First-principles data

[LDA] Ge2Sc2SeTe4 (Cm): heat of formation = -0.76 eV/atom
[PBE+D3(BJ)] Na5NF2 (P4/mmm), P = 12 GPa: a-axis length = 4.000 Å, lattice constant c = 6.541 Å, theoretical density = 2.650 g cm⁻³, mean nearest-neighbour distance = 2.137 Å, average nearest-neighbor distance at the 12-coordinate N site = 2.637 Å